Simulation summary

crystal	symmetry	system	method	shortest S-Ta distance [Å]	shortest S-N distance [Å]	distance of S from the nearest ideal N site (a vacated one) [Å]
Ta2N	P-31m	S migration by the interstitial mechanism, at rest S takes a site of N and pushes that atom out, at the highest saddle for diffusion in three dimensions, S next to 6 Ta and 1 N, host N displaced off the lattice sites	r2SCAN	2.28	2.30	0.17